Simulation summary

* BaAgGe (space group P63/mmc): r2SCAN bulk modulus B 46 GPa